## gas-phase dissociative electron attachment e⁻ + Ta(OEt)3 → Ta(OEt)2 + OEt⁻
r²SCAN-D4//ωB97X-D3(BJ) results
remark: not checked against measurements; a ground state's spin is unsure
thermochemical threshold at 0 K: 3.12 eV

## the gas-phase ion-pair formation e⁻ + MoCl3(NH2) → MoCl2(NH2)⁺ + Cl⁻ + e⁻
r²SCAN-D4//ωB97X-D3(BJ) results
remark: not checked against measurements
thermochemical threshold at 0 K: 8.09 eV

## gas-phase dissociative ionization e⁻ + SiH3(NEtMe) → SiH3⁺ + NEtMe + 2 e⁻
ωB97M-V//ωB97X-D3(BJ) results
remark: not checked against measurements
thermochemical threshold at 0 K: 11.78 eV

## process WCl5(OH2)(g) + e⁻ → WCl4(OH2)(g) + Cl⁺(g) + 2e⁻
B2GP-PLYP-D3(BJ)//ωB97X-D3(BJ) results
remark: not checked against measurements
thermochemical threshold at 0 K: 15.68 eV